Calculated properties

| compound | system | method | remark | result |
|---|---|---|---|---|
| free-standing ZrO2 slab (parent phase: monoclinic P21/c, orientation: (001), cation layers: 6) | 2×1 cell, bare, doped with 2 N for O and 1 O vacancy per 54 Å² cell, dopants in the outermost cation layer | LDA on r²SCAN+rVV10 geometries | not checked against measurements | reaction energy for N doping by NH3 with H2O given off 2.444 eV per N; dopant-induced shift in the vacuum-level step ΔE_vac (dopant side minus far side) -0.66 eV |
| free-standing Hf0.5Zr0.5O2 slab (parent phase: monoclinic P21/c, orientation: (-111), cation layers: 6) | Hf and Zr in alternate planes, bare, doped with 1 N for O and 1 F for O per 44 Å² cell, dopants in the outermost cation layer | LDA on r²SCAN+rVV10 geometries | not checked against measurements | N dopant solution energy vs. HF and NH3 taken in and H2O expelled 0.945 eV per N; dopant-induced shift in the vacuum-level step ΔE_vac (dopant side minus far side) -0.33 eV |